Ge1 O4 Sn1 in No. 14
functional: HISS
volume: 9.5 Å³ per atom

Cd2 In1 K1 Se4 in No. 121
functional: r2SCANh
volume: 30.7 Å³ per atom

Bi6 Ca1 Sr3 in No. 5
functional: DFT-r2SCAN
volume: 34.9 Å³ per atom

Rb3TlCl4 in I4/mmm, +3% biaxial strain in the (100) plane
functional: DFT-r2SCAN
volume: 37.2 Å³ per atom

Cs1 O2 Sc1 in No. 166
functional: SG4
volume: 15.8 Å³ per atom

V2AlC MAX phase in P63/mmc, +4.5% uniaxial strain along [1-100]
functional: DFT-PBEsol
volume: 12.0 Å³ per atom

Ba6SrCa2Zn3 in Cmm2, +1.5% biaxial strain in the (001) plane
functional: DFT-r2SCAN
volume: 45.2 Å³ per atom

Ag2 Au1 Ca3 Pt3 Sr3 in No. 5
functional: DFT-r2SCAN
volume: 26.3 Å³ per atom